With HSE06+MBD-FI (on r2SCAN+D4's structures), we obtain for Ta2Mo2O11 (R-3m) (scheme: MBD-FI, parts: layers) an exfoliation energy at the HSE06+MBD-FI level of 28.12 meV/Å^2.
Calculations on SnGeSe₂ (Pmc2₁, No. 26) (scheme: MBD-FI, parts: layers) with HSE06+MBD-FI (on r2SCAN+rVV10's structures) yield an exfoliation energy at the HSE06+MBD-FI level of 33.4 meV/Å^2.